(1 1 -2)-oriented monoclinic CuNiO2 surface (space group C2/m), O-terminated, with CuNi beneath, from the bulk band edges
functional: HSE06 hybrid DFT
ionization energy: 5.6 eV

tetragonal CdAs2 (cadmium diarsenide) (space group I4122), (1 0 0) surface plane, terminated by 2 As, with As beneath, from the bulk band edges
functional: r2SCAN+rVV10
ionization energy: 5.4 eV

(1 -1 1)-oriented triclinic Ge3(PO4)F3 surface (space group P1), terminated by O (out of OF), with GeOF beneath, from the bulk band edges
functional: HSE06 hybrid DFT
ionization energy: 7.9 eV

monoclinic MgAlO(PO4) (space group P21/c), (0 1 0) surface plane, O-terminated, with O and AlO beneath, from the bulk band edges
functional: r2SCAN meta-GGA
ionization energy: 8.4 eV

(11-20)-oriented rhombohedral ordered CdSe0.2S0.8 surface (space group R3m), Cd5SeS4-terminated, with Cd5SeS4 beneath, from the bulk band edges
functional: HSE06 hybrid DFT
ionization energy: 6.3 eV

(0 0 1)-oriented tetragonal ordered Ba0.5Sr0.5HfO3 surface (space group I-42m), Hf2O4-terminated, with BaSrO2 beneath, from the bulk band edges
functional: HSE06 hybrid DFT
ionization energy: 6.4 eV

(3 1 -1)-oriented monoclinic Ca2CrVO7 surface (space group Cm), terminated by a half-occupied layer of O, with O, a half-occupied layer of O and Ca beneath, from the bulk band edges
functional: r2SCAN+U
ionization energy: 5.8 eV

(0 0 1)-oriented alpha-diarsenic tritelluride surface (space group C2/m), As-terminated, with Te beneath, from the bulk band edges
functional: HSE06 hybrid DFT
ionization energy: 4.9 eV

monoclinic SrRuO3 (monostrontium ruthenate) (space group Cm), (2 0 -1) surface plane, Sr-terminated, with O beneath, from the bulk band edges
functional: r2SCAN meta-GGA
ionization energy: 2.5 eV

(0 0 1)-oriented monoclinic CaCuCrS3 surface (space group P21/m), S-terminated, with S and Cr beneath, from the bulk band edges
functional: r2SCAN meta-GGA
ionization energy: 5.2 eV

BaYCuTe3 (space group Cmcm), (001) surface, ending in half a plane of BaCuTe over Te, from the bulk band edges
functional: HSE06 hybrid DFT
ionization energy: 4.7 eV

(11-20)-oriented lithium niobate-type magnesium titanium trioxide surface, O-terminated, with O and O beneath, from the bulk band edges
functional: r2SCAN meta-GGA
ionization energy: 7.7 eV

SrFe2OS2 (space group Pmmn), (021) surface, ending in S over FeO, S and Fe, from the bulk band edges
functional: HSE06 hybrid DFT
ionization energy: 5.5 eV

monoclinic BeAlSiO4(OH) (space group P21/c), (0 1 0) surface plane, BeOH-terminated, with O beneath, from the bulk band edges
functional: r2SCAN meta-GGA
ionization energy: 7.3 eV

BaCa2(CO3)2F2 (space group Cmcm), (100) surface, ending in half a plane of BaF2 over CaO, from the bulk band edges
functional: HSE06 hybrid DFT
ionization energy: 6.7 eV

(1 1 0)-oriented cubic ordered In0.25Ga0.75Sb surface (space group P-43m), InGaSb2-terminated, with Ga2Sb2 beneath, from the bulk band edges
functional: r2SCAN+rVV10
ionization energy: 4.6 eV